DFT results

compound & case & functional & remark & result \\
\hline
Hf$_{0.5}$Zr$_{0.5}$O$_{2}$:Ga (18.8 cat%) in the monoclinic P21/c phase with compensating V_O on 4.69% of sites & σ = 0, single SQS configuration, Hf$_{13}$Zr$_{13}$Ga$_{6}$O$_{61}$ & r²SCAN+rVV10 & - & mean Bader charge of Ga 2.00 e; mean Bader charge of Hf 2.71 e; mean Bader charge of Zr 2.68 e; mean Bader charge of O -1.34 e \\
layered hexagonal (held flat) GaN with Zn on 8.33% of the cation sites and Hf on 8.33% of the cation sites & stress-free, one quasi-random Ga40Zn4Hf4N48 cell & r²SCAN+rVV10 & - & mean Bader charge of Ga 1.70 e; mean Bader charge of Zn 1.14 e; mean Bader charge of Hf 2.37 e; mean Bader charge of N -1.71 e \\
B-substituted GaN in the layered hexagonal phase, kept flat, with B at 4.17% cation-site occupancy & pinned to the wurtzite polymorph's (0001) surface mesh, biaxial in-plane strain of -2%, cation disorder from a single Ga$_{46}$B$_{2}$N$_{48}$ SQS & r²SCAN+rVV10 & - & mean Bader charge of Ga 1.67 e; mean Bader charge of B 2.29 e; mean Bader charge of N -1.70 e \\
layered hexagonal (held flat) GaN with Zn on 25% of the cation sites and Zr on 25% of the cation sites & stress-free, one quasi-random Ga24Zn12Zr12N48 cell & r²SCAN+rVV10 & - & mean Bader charge of Ga 1.67 e; mean Bader charge of Zn 1.12 e; mean Bader charge of Zr 2.31 e; mean Bader charge of N -1.70 e \\
Hf-doped rocksalt GaN with Hf on 6.25% of cation sites and charge-compensating cation vacancies on 2.08% & σ = 0, single SQS configuration, Ga$_{44}$Hf$_{3}$N$_{48}$ & r²SCAN+rVV10 & - & mean Bader charge of Ga 1.75 e; mean Bader charge of Hf 2.45 e; mean Bader charge of N -1.76 e \\
random wurtzite Ga0.917In0.083N alloy & - & r2SCAN meta-GGA & - & mean Bader charge of Ga 1.66 e; mean Bader charge of In 1.58 e; mean Bader charge of N -1.66 e \\
Hf$_{0.5}$Zr$_{0.5}$O$_{2}$:Ga (6.25 cat%) in the monoclinic P21/c phase with compensating V_O on 1.56% of sites & ε$_{xx}$ = ε$_{yy}$ = -3% referred to the polar phase's (001) plane, this phase's own lowest-energy orientation, one SQS realization, Hf$_{15}$Zr$_{15}$Ga$_{2}$O$_{63}$ & r²SCAN+rVV10 & - & mean Bader charge of Ga 2.00 e; mean Bader charge of Hf 2.71 e; mean Bader charge of Zr 2.67 e; mean Bader charge of O -1.34 e \\
wurtzite GaN doped with 8.33% Sc on the cation sites & (0001)-oriented film at 0% biaxial strain, single Ga$_{44}$Sc$_{4}$N$_{48}$ special quasirandom structure & r²SCAN+rVV10 & - & mean Bader charge of Ga 1.66 e; mean Bader charge of Sc 1.90 e; mean Bader charge of N -1.68 e \\
polar orthorhombic (Pca21) ZrO$_{2}$ with Ga on 6.25% of the cation sites and compensating vacancies on 1.56% of the O sites & (001)-oriented film at 0% biaxial strain, single Zr$_{30}$Ga$_{2}$O$_{63}$ special quasirandom structure & r²SCAN+rVV10 & - & mean Bader charge of Ga 2.01 e; mean Bader charge of Zr 2.69 e; mean Bader charge of O -1.34 e \\
antipolar Pbca ZrO$_{2}$ co-doped with 3.12% Ga and 3.12% Sc on the cation sublattice and charge-compensated by 1.56% vacancies on the O sublattice & σ = 0, single SQS configuration, Zr$_{30}$GaScO$_{63}$ & r²SCAN+rVV10 & - & mean Bader charge of Ga 2.00 e; mean Bader charge of Zr 2.69 e; mean Bader charge of Sc 2.14 e; mean Bader charge of O -1.34 e \\
wurtzite GaN doped with 33.3% Gd on the cation sites & σ = 0, single SQS configuration, Ga$_{32}$Gd$_{16}$N$_{48}$ & r²SCAN+rVV10 & - & mean Bader charge of Ga 1.61 e; mean Bader charge of Gd 1.88 e; mean Bader charge of N -1.70 e \\
wurtzite GaN doped with 4.17% Sc on the cation sites & σ = 0, single SQS configuration, Ga$_{46}$Sc$_{2}$N$_{48}$ & r²SCAN+rVV10 & - & mean Bader charge of Ga 1.66 e; mean Bader charge of Sc 1.90 e; mean Bader charge of N -1.67 e \\
(Ga, Nb):ZrO$_{2}$, antipolar orthorhombic Pbca, Ga/(all cations) = 6.25%, Nb/(all cations) = 6.25% & σ = 0, single SQS configuration, Zr$_{28}$Ga$_{2}$Nb$_{2}$O$_{64}$ & r²SCAN+rVV10 & - & mean Bader charge of Ga 2.02 e; mean Bader charge of Zr 2.69 e; mean Bader charge of Nb 2.88 e; mean Bader charge of O -1.33 e \\
tetragonal (P42/nmc) ZrO$_{2}$:Ga with Ga at a cation-site fraction of 12.5% and compensating V_O at an O-site fraction of 3.12% & ε$_{xx}$ = ε$_{yy}$ = -2% referred to the polar phase's (001) plane, this phase's own lowest-energy orientation, one SQS realization, Zr$_{28}$Ga$_{4}$O$_{62}$ & r²SCAN+rVV10 & the tetragonal cell is distorted, and is tetragonal only on average & mean Bader charge of Ga 1.98 e; mean Bader charge of Zr 2.69 e; mean Bader charge of O -1.34 e \\
wurtzite GaN doped with 8.33% Lu on the cation sites & (0001)-oriented film at -3% biaxial strain, single Ga$_{44}$Lu$_{4}$N$_{48}$ special quasirandom structure & r²SCAN+rVV10 & - & mean Bader charge of Ga 1.66 e; mean Bader charge of Lu 1.93 e; mean Bader charge of N -1.69 e \\
wurtzite GaN with Y on 16.7% of the cation sites & (0001) film at -1% biaxial strain, one quasi-random Ga40Y8N48 cell & r²SCAN+rVV10 & - & mean Bader charge of Ga 1.64 e; mean Bader charge of Y 1.99 e; mean Bader charge of N -1.70 e \\
wurtzite GaN with Zn on 12.5% of the cation sites and Si on 12.5% of the cation sites & stress-free, one quasi-random Ga36Zn6Si6N48 cell & r²SCAN+rVV10 & - & mean Bader charge of Ga 1.67 e; mean Bader charge of Si 3.14 e; mean Bader charge of Zn 1.12 e; mean Bader charge of N -1.78 e \\
GaN, layered hexagonal, buckling suppressed by constraint, cation-site dopants Zn (25%) and Nb (12.5%) & σ = 0, single SQS configuration, Ga$_{30}$Zn$_{12}$Nb$_{6}$N$_{48}$ & r²SCAN+rVV10 & - & mean Bader charge of Ga 1.69 e; mean Bader charge of Nb 2.38 e; mean Bader charge of Zn 1.13 e; mean Bader charge of N -1.64 e \\
zinc blende GaN co-doped with 12.5% Zn and 12.5% Ti on the cation sites & σ = 0, single SQS configuration, Ga$_{36}$Zn$_{6}$Ti$_{6}$N$_{48}$ & r²SCAN+rVV10 & - & mean Bader charge of Ga 1.65 e; mean Bader charge of Ti 2.03 e; mean Bader charge of Zn 1.11 e; mean Bader charge of N -1.63 e \\
wurtzite-structure GaN containing 16.7 at.% zinc and 16.7 at.% titanium relative to total cations & (0001)-oriented film at -2% biaxial strain, single Ga$_{32}$Zn$_{8}$Ti$_{8}$N$_{48}$ special quasirandom structure & r²SCAN+rVV10 & - & mean Bader charge of Ga 1.67 e; mean Bader charge of Zn 1.12 e; mean Bader charge of Ti 2.03 e; mean Bader charge of N -1.64 e \\
Gd-substituted GaN in the layered hexagonal phase, kept flat, with Gd at 16.7% cation-site occupancy & σ = 0, single SQS configuration, Ga$_{40}$Gd$_{8}$N$_{48}$ & r²SCAN+rVV10 & - & mean Bader charge of Ga 1.66 e; mean Bader charge of Gd 1.91 e; mean Bader charge of N -1.70 e \\
zinc blende GaN co-doped with 25% Zn and 25% Hf on the cation sites & σ = 0, single SQS configuration, Ga$_{24}$Zn$_{12}$Hf$_{12}$N$_{48}$ & r²SCAN+rVV10 & - & mean Bader charge of Ga 1.63 e; mean Bader charge of Hf 2.31 e; mean Bader charge of Zn 1.09 e; mean Bader charge of N -1.66 e \\
cubic rocksalt (B1) GaN with magnesium and zirconium substituting 25% and 25% of the cations, respectively & σ = 0, single SQS configuration, Ga$_{24}$Mg$_{12}$Zr$_{12}$N$_{48}$ & r²SCAN+rVV10 & - & mean Bader charge of Ga 1.69 e; mean Bader charge of Zr 2.37 e; mean Bader charge of Mg 1.72 e; mean Bader charge of N -1.86 e \\
cubic rocksalt (B1) GaN with zinc and titanium substituting 4.17% and 4.17% of the cations, respectively & σ = 0, single SQS configuration, Ga$_{44}$Zn$_{2}$Ti$_{2}$N$_{48}$ & r²SCAN+rVV10 & - & mean Bader charge of Ga 1.76 e; mean Bader charge of Ti 2.11 e; mean Bader charge of Zn 1.22 e; mean Bader charge of N -1.75 e \\